First-principles data

LAK with a full core hole on r2SCAN geometries gives the mean spectrum of 64 random O atoms in a-InGaZnO4 model prepared by cooling at 270 K/ps (non-defective, convolved with a 1 eV broadening function, energies calibrated using the peak observed for ZnO) (remark: not checked against measurements; a learned potential made the glass) a height of the only peak in the O K-edge absorption cross-section of 0.92 Mb.